{"compound": "Fe2SiS4", "space_group": "P-42m", "system": "gap: own, wavelength: 249, period: 100, width: 30, height: 150", "method": "r²SCAN, with independent particles", "film's refractive index n at 249 nm": 2.48, "film's extinction coefficient k at 249 nm": 0.75}